Simulation summary

DFT-r2SCAN gives ZrTi4Co5 (P4/mmm) a N(E<sub>F</sub>) of 0.55 per eV per atom.
DFT-r2SCAN predicts that AgZn5Ga2 (I4/mmm) has a N(E<sub>F</sub>) of 0.28 per eV per atom.
DFT-r2SCAN predicts that LaYAu3 (Cmcm) has a N(E<sub>F</sub>) of 0.79 per eV per atom.
r²SCAN+U predicts that Co1 O2 (C2/m) has a N(E<sub>F</sub>) of 0.14 per eV per atom.
DFT-r2SCAN gives MnPt9Al2 (P4/mmm) a N(E<sub>F</sub>) of 0.77 per eV per atom.
DFT-r2SCAN gives Sc6Zn2In (Immm) a N(E<sub>F</sub>) of 0.74 per eV per atom.
DFT-r2SCAN predicts that Ag2 Ba4 N1 (I4/mmm) has a N(E<sub>F</sub>) of 0.52 per eV per atom.
DFT-r2SCAN predicts that CaMg3Ir (P21/m) has a N(E<sub>F</sub>) of 0.38 per eV per atom.
DFT-r2SCAN gives As3 Pd1 (Im-3) a N(E<sub>F</sub>) of 0.55 per eV per atom.
DFT-r2SCAN predicts that Ba1 Ni5 P2 (Immm) has a N(E<sub>F</sub>) of 0.70 per eV per atom.
DFT-r2SCAN gives SrMg11Au (C2/m) a N(E<sub>F</sub>) of 0.48 per eV per atom.
DFT-r2SCAN gives Pd3 Ti1 Zn1 (C2/m) a N(E<sub>F</sub>) of 0.45 per eV per atom.
DFT-r2SCAN predicts that Mg1 Y4 Zn5 (P4/mmm) has a N(E<sub>F</sub>) of 0.73 per eV per atom.
DFT-r2SCAN predicts that Ga1 La2 Sn2 (C2/m) has a N(E<sub>F</sub>) of 0.17 per eV per atom.
DFT-r2SCAN predicts that Co2 Cu1 Ga1 Sc4 (R-3m) has a N(E<sub>F</sub>) of 0.45 per eV per atom.
DFT-r2SCAN gives Co1 Mg1 Zn11 (C2/m) a N(E<sub>F</sub>) of 0.36 per eV per atom.
r²SCAN+rVV10 predicts that BaCa3Pd (I4mm) has a N(E<sub>F</sub>) of 0.74 per eV per atom.
r²SCAN+rVV10 predicts that At3 Ba1 (P2<sub>1</sub>/m) has a N(E<sub>F</sub>) of 0.12 per eV per atom.
DFT-r2SCAN gives Ge2 Ir3 P2 (P2<sub>1</sub>/c) a N(E<sub>F</sub>) of 0.35 per eV per atom.
DFT-r2SCAN gives As2 Co2 Th1 (P4/nmm) a N(E<sub>F</sub>) of 0.32 per eV per atom.
DFT-r2SCAN predicts that Cu2 Se1 Te2 Zr1 (C2/m) has a N(E<sub>F</sub>) of 0.025 per eV per atom.
DFT-r2SCAN predicts that Co1 Ge1 Tm1 (Pnma) has a N(E<sub>F</sub>) of 0.38 per eV per atom.
DFT-r2SCAN gives Ti5MoZn2 (I4/mmm) a N(E<sub>F</sub>) of 0.88 per eV per atom.
r²SCAN+rVV10 predicts that S4 Ta1 V1 (P2/m) has a N(E<sub>F</sub>) of 0.30 per eV per atom.